{"formula": "CoNi", "sg": "R-3m", "case": "(10-10) surface, 4.9 Å film", "xc": "AM05", "work function [eV]": 4.27}
{"formula": "Ga2TeSe", "case": "neutral Ga-on-Se antisite in a sheet, 36-atom cell", "xc": "PBE", "remark": "doubtful", "work function [eV]": 4.86}
{"formula": "6R-TaS2", "sg": "R3m", "case": "sheet, 3 layers", "xc": "PBE+D3(BJ)", "mean distance to the nearest neighbour [Å]": 2.467, "height between the outermost atoms [Å]": 14.80, "mean spacing of the layers [Å]": 5.840}
{"formula": "Si4GeC3", "sg": "P-43m", "xc": "PBEsol", "bulk modulus [GPa]": 162}